Crystal & Method & Remark & Molar activation entropy from infinitely separated reactants along the singlet reaction path at 1 bar and 298 K [J/(mol K)] & Zero-point vibrational energy contribution to the enthalpy of activation from separated reactants along the singlet path [kJ/mol] \\
\hline
gas-phase formation of SnH$_{3}$Cl and BH$_{2}$Cl from SnH$_{2}$Cl$_{2}$ and BH$_{3}$ via ligand exchange & ωB97X-D3(BJ) & - & -144.4 & 12.4 \\
SnHCl + H$_{2}$ → SnH$_{2}$ + HCl (gas-phase protonolysis) & ωB97X-D3(BJ) & - & -111.8 & 6.2 \\
the gas-phase protolysis WOCl4 + HN(CH3)2 → WO(N(CH3)2)Cl3 + HCl & ωB97X-D3(BJ) & - & -172.9 & -8.4 \\
gas-phase reaction Nb((CH$_{3}$)$_{3}$CN)(N(CH$_{3}$)$_{2}$)3 + CH$_{3}$OH → Nb((CH$_{3}$)$_{3}$CNH)(N(CH$_{3}$)$_{2}$)3(CH$_{3}$O) & ωB97X-D3(BJ) & - & -170.9 & -6.1 \\
the gas-phase ligand exchange SiF4 + BBr3 → SiBrF3 + BBr2F & ωB97X-D3(BJ) & - & -160.9 & 1.5 \\
gas-phase insertion Pt(MeCp)(CH3)3 + SiF2 → Pt(SiF2CH3)(MeCp)(CH3)2 & ωB97X-D3(BJ) & - & -191.3 & 5.2 \\
the gas-phase oxidative addition Ru(CH2CHCH2)2 + NH3 → RuH(CH2CHCH2)2(NH2) & ωB97X-D3(BJ) & - & -161.3 & 4.3 \\
gas-phase oxidative-addition pathway from IrH(PF$_{3}$)$_{3}$ + HCl to IrH$_{2}$Cl(PF$_{3}$)$_{3}$ & ωB97X-D3(BJ) & - & -150.7 & 1.0 \\
gas-phase addition of H$_{2}$S to RuOF$_{4}$ to form Ru(OH)(SH)F$_{4}$ & ωB97X-D3(BJ) & spin-contaminated & -142.7 & -1.4 \\
gas-phase oxidative-addition pathway from Pt(CH$_{2}$CHCH$_{2}$)$_{2}$ + SiHCl$_{3}$ to PtH(CH$_{2}$CHCH$_{2}$)$_{2}$(SiCl$_{3}$) & ωB97X-D3(BJ) & - & -172.8 & 1.8 \\